Simulation summary

When the surface reaction cyclo[C(CH3)(SiCl2)CHCHCHCH]* -> cyclo[C(CH3)(SiCl)CHCHCHCH]* + Cl* on Si-terminated ZrSi2(021) (cell setting with c < a < b) is calculated with rev-vdW-DF2 (remark: this method missed its lab check), the activation energy from the adsorbed reactant is 0.30 eV.
We ran HSE06 on Al2O3/GaN(0001) with N_O near the interface (Ga-face (0001) GaN against a-Al2O3, interface 1, 1.1 Å into the amorphous side, local environment 2 Al + 1 Ga) (remark: one site in one model; one charge is only metastable; the glass itself may hold the carrier; includes a wider rearrangement of the stack; not converged with the cell's size; its depth differs with its charge; this method missed its lab check) and found that its E(+3/+2) − EV, with EV of GaN is -0.06 eV, its trap level (+3/+2) below EC of GaN is 3.27 eV, its +3/+2 trap level above the valence band edge of amorphous Al2O3 is 0.48 eV and its (+3/+2) charge transition level below the CBM of amorphous Al2O3 is 4.96 eV.
When a Zn atom (neighbours O at 1.80, 1.86 and 2.05 Å; nearest metal Zn at 3.01 Å; 2.32 Å from the defect) at an O vacancy (charge +2; the missing O was bonded to 1 In and 3 Zn; nearest metals Zn at 2.3 Å, Zn at 2.3 Å, Zn at 2.5 Å, In at 2.5 Å and Zn at 3.1 Å) in amorphous oxide of In and Zn in the atomic ratio 1:3 is calculated with LAK on r2SCAN geometries (remark: such values missed their lab check; a learned potential made the glass; includes a lasting rearrangement of the glass; the sign means little, as η is near 1), the ⁶⁷Zn C_Q is 50.3 MHz and the EFG asymmetry parameter η is 0.91.
We ran HSE06 on a Si_Se center in antimonselite (antimony(III) selenide) (Wyckoff position 4c, coordinated by 3 Sb at an average distance of 2.87 Å) and found that its distance between Si and its nearest neighbor Se in the +4 charge state is 2.26 Å, its Si off-site displacement, q = +4 is 1.30 Å, its distance between Si and its nearest neighbor Se in the +2 charge state is 2.30 Å, its Si off-site displacement, q = +2 is 0.65 Å, its distance between Si and its nearest neighbor Se in the 0 charge state is 2.43 Å and its Si off-site displacement, q = 0 is 0.79 Å.
When the etch step (*C)3Si• + XeF2(g) → (*C)3SiF + XeF(g) (the dangling bond taking F from XeF2) on H-terminated 4H-SiC(0001) (one H per surface Si atom) (lateral cell size: 0.98 nm²) is calculated with r2SCAN+rVV10 (remark: on the hexagonally stacked one of this polytype's two terraces), the vibrational zero-point energy of the separated products relative to that of the separated reactants is 0.01 eV.
When an O atom (bonded to 2 In and 2 Ga; 3.69 Å from the defect) at an O vacancy (charge +2; the missing O was bonded to 1 In and 2 Ga; nearest metals Ga at 2.1 Å, In at 2.1 Å, Ga at 2.2 Å, Ga at 2.6 Å and Ga at 3.4 Å) in amorphous oxide of In and Ga in the atomic ratio 1:2 is calculated with r2SCAN (remark: such values missed their lab check; a learned potential made the glass; the sign means little, as η is near 1), the nuclear quadrupole coupling constant C_Q of ¹⁷O is -1.54 MHz and the EFG asymmetry parameter η is 0.95.
When Al(CH3)3 adsorbed on the I-precovered (5.2 nm⁻²), Al/Sc-terminated Al3Sc(111) surface (periodic surface cell of 1.16 square nanometres) is calculated with rev-vdW-DF2, the minimum bond length from adsorbed-species carbon to surface scandium is 2.73 Å and the longest aluminum-carbon bond length in the adsorbate is 2.01 Å.
We ran RPBE on r2SCAN geometries on tantalum diffusion via vacancies in hafnium monocarbide [Fm-3m, no. 225] (Hf-site species + V_Hf pair, chemical-potential range cut off by elemental precipitation or spontaneous vacancies, stability against other compounds not imposed) (remark: the same calculation in r2SCAN missed its lab check; diffusion in real samples may be far faster) and found that its Q with thermal equilibrium vacancies (Hf-rich limit) is 13.26 eV and its Q with thermal equilibrium vacancies (C-rich limit) is 12.14 eV.
When the reaction O-Ta(NMe2)4* + O3 → O-Ta(NMe2)3(NMeCH2-OOOH)* (oxidant's insertion; following O-H* + Ta(NMe2)5 → O-Ta(NMe2)4* + HNMe2; the grafted Ta is bonded to one O of the surface) on OH-terminated α-cristobalite SiO2(101), 4.9 single SiOH/nm² (1.63 nm² simulation cell) is calculated with r2SCAN+rVV10 (remark: not checked against measurements; an electron probably moves on adsorption; the surface has already gained unpaired spins), the adsorption energy prior to reaction, negative for binding is -1.79 eV.
When ordered Mn-for-Mo substitution (1 per 16 Mo sites) in molybdenum [Im-3m, no. 229] (uncharged Mo15Mn ordered cell, symmetry Pm-3m, pulled along [100] under uniaxial stress) is calculated with r2SCAN, the stored elastic energy at 13.4% elongation is 222.6 meV/atom, the stored elastic energy at 15% elongation is 263.4 meV/atom and the stored elastic energy at 17.5% elongation is 321.9 meV/atom.
When a single molybdenum adatom on Al(111) whose surface layer is a quarter Pd is calculated with transition-state theory on RPBE with r2SCAN+rVV10's prefactor (remark: not checked against measurements; the adatom is partly embedded, or the surface buckles under it; functionals disagree on its spin; the added element's arrangement is assumed; the prefactor is assumed, and may be tenfold off; only a scale, as the barrier is under 3 kT), the rate per path of the adatom exchange mechanism with a surface-layer atom at 25 °C is 5.2e+11 s⁻¹, the rate per path of the adatom exchange mechanism with a surface-layer atom at 100 °C is 8.2e+11 s⁻¹, the rate per path of the adatom exchange mechanism with a surface-layer atom at 250 °C is 1.4e+12 s⁻¹ and the rate per path of the adatom exchange mechanism with a surface-layer atom at 400 °C is 1.9e+12 s⁻¹.
When an ordered monolayer of the carboxylic acid C11H5F17O2 (R-COOH → RCOO* + ½ H2, R = 1H,1H,2H,2H-perfluorodecyl) on bare Nb(110) (2.61 molecules per nm², 1 per cell) is calculated with rev-vdW-DF2 (remark: not checked against measurements), the Φ_bare is 4.71 eV.
When an adsorbed tungsten cluster of 3 atoms on graphene (unreacted with the surface) is calculated with rev-vdW-DF2 (remark: the same calculation in r2SCAN+rVV10 missed its lab check), the ΔE(upright or heaped − flat-lying) is -0.17 eV.
When tantalum diffusion via vacancies in Ti2AlN [P63/mmc, no. 194] (Al-site substitutional–vacancy pair, vacancy also on the Al site) is calculated with RPBE on r2SCAN geometries (remark: the same calculation in r2SCAN missed its lab check), the activation energy of diffusion at a fixed vacancy concentration is 0.85 eV.
We ran r2SCAN on the (Al_Zn + Li_Zn) complex in zinc-blende ZnSe [F-43m, no. 216] (charge 0, Cs symmetry, local vibrational mode: the 5th highest of 6) and found that its harmonic frequency shift on replacing the defect's ⁷Li with ⁶Li is 0.5 cm-1.
When a-In-Si-Zn-O (In:Si:Zn = 3:1:2) containing an H_i defect (sample #1 (145 atoms), Fermi level at the CBM, relative to ½H2) is calculated with r2SCAN (remark: a learned potential made the glass; not checked against measurements; includes a lasting rearrangement of the glass), the formation energy E_f at the most favorable site for OH with two neighboring trapped electrons at charge -1 is 0.68 eV.